Simulation summary

## surface-bound CHCHCHCHC on silicon-terminated Mo5Si3(110)
rev-vdW-DF2 results
remark: this method missed its lab check
formation energy (against CH4(g) and H2(g)): 5.42 eV

## reaction Mo(CH2CHCH2)Cp(CO)2* → MoCp(CO)2* + CH2CHCH2* on Mo(321) precovered with 1.8 (Cp) per nm², slab cell with a surface area of 1.67 nm²
r2SCAN+rVV10//rev-vdW-DF2 results
remark: the same calculation in rev-vdW-DF2 missed its lab check on clean surfaces' barriers; the barrier may be far too high, as the path may not begin at the reactant's lowest pose; DFT didn't follow the whole path
energy of the transition state relative to the gas-phase reactant: -4.96 eV

## amorphous indium gallium oxide with an atomic In:Ga ratio of 1:2, O atom (bonded to 1 In and 2 Ga; 3.76 Å from the defect) at an O vacancy holding one H (charge -1; as H on metal; the missing O was bonded to 2 In and 2 Ga; nearest metals In at 1.8 Å, Ga at 2.0 Å, In at 2.1 Å, Ga at 2.5 Å and Ga at 3.7 Å)
r2SCAN results
remark: such values missed their lab check; a learned potential made the glass; metals trap two of the electrons, and in HSE06 such forms are almost never as stable as charge +1
quadrupole coupling C_Q of ¹⁷O: 5.27 MHz
field-gradient asymmetry η: 0.43

## bare TiN(100) slab, one impact of a neutral 50 eV Ar atom, normal incidence, aimed at a point 0.1 Å from the middle of the widest gap between the top atoms, trajectory passing 1.40 Å and 1.58 Å from two topmost N atoms, slab at 0 K, at peak force on the projectile
r2SCAN results
remark: not checked against measurements; one trajectory, not a mean
potential energy (relative to the slab at rest and the projectile far away): 20.83 eV

## formation of SiI2* and iPr-amd* from SiI2N(C(CH3)(NCH(CH3)2))(CH(CH3)2)* on the CoSi2(110) surface terminated by Co and Si atoms, iPr-amd: N,N'-diisopropylacetamidinate
RPBE//rev-vdW-DF2 results
remark: further bonds break past the saddle
activation barrier from the adsorbed reactant: 0.93 eV

## single Si adatom on Si(100)-(2×1), with one H on each dimer atom
r2SCAN+rVV10 results
remark: not checked against measurements; the adatom is metastable, as it's lower once it enters or rearranges the surface; it has partly or wholly broken a bond of the surface
adsorption energy from the free atom (negative if bound): -2.844 eV

## Rh in Fm-3m, 2D triangular Rh clusters (N = 6 atoms) adsorbed on the (111) facet, unreconstructed, monolayer-high, unfaulted stacking, 6×6 supercell, one with A-type edges (square microfacets) and the other with B-type edges (triangular microfacets)
PBEsol results
remark: not checked against measurements; includes the corners and the periodic images
energy of the A-step island minus the B-step island's: 257 meV
energy of the A-step island minus the B-step island's (per atomic spacing of perimeter): 24.7 meV

## TiSi2 (titanium silicide) in Cmcm, unsupported (001) film with a thickness of 1.78 nm, made, 10-atomic-layer film with current flowing along [100] at 300 K
PBEsol on rescaled r2SCAN geometries results
remark: not checked against measurements
ballistic conductance per width: 6.60 G₀/nm
ballistic conductance per cross-sectional area: 0.289 ×10¹⁵ S/m²
ratio to the bulk's ballistic conductance per area: 0.763
ratio to the bulk's conductivity (at the same constant relaxation time): 0.669

## wurtzite AlN in P63mc, palladium incorporated on the aluminum sublattice, charge -1, spin 1, about Cs symmetry, nucleus: N with 3 Al at 1.84 to 1.85 Å and 1 Pd at 2.13 Å, 2.13 Å from the atom with the most spin, mean of 2 alike
PBEsol on HSE06 geometries results
isotropic ¹⁴N hyperfine coupling a: 9.14 MHz
axial ¹⁴N hyperfine coupling b (A∥ = a + 2b): 4.94 MHz
quadrupole coupling eQVzz/h of ¹⁴N: 2.09 MHz
net spin on the atom (in its Voronoi cell): 0.227 electrons

## zinc blende GaP in F-43m, cadmium incorporated on the gallium sublattice neighboring cadmium incorporated on the gallium sublattice, charge -1, spin 1/2, about C2v symmetry, nucleus: P with 4 Ga at 2.35 to 2.36 Å, 3.74 Å from the atom with the most spin, mean of 4 alike
PBEsol on HSE06 geometries results
net spin on the atom (in its Voronoi cell): 0.017 electrons

## initially bare Ru(10-10), after adsorbing 13.1 H per nm², removal of one surface atom as Ru(g), 0.92 nm² cell
r2SCAN+rVV10 results
remark: not checked against measurements; an upper bound; r2SCAN+rVV10's magnetism here may be an artefact
removal energy (at the easiest site found, with any ligands taken from the surface): 7.93 eV

## antipolar Pbca-HfO2 with 12.5% of the host cations replaced by scandium and 3.12% of the oxygen sites left vacant to compensate, film constrained in plane to the (001) net of the polar phase, biaxially strained by +2%, own lowest-energy orientation, alloy modeled by one Hf28Sc4O62 SQS
HSE06 on r2SCAN+rVV10 geometries results
remark: not checked against measurements
highest filled level relative to the polar Pca21 film's (aligned at the anions): -0.04 eV
lowest empty level relative to the polar Pca21 film's (aligned at the anions): -0.20 eV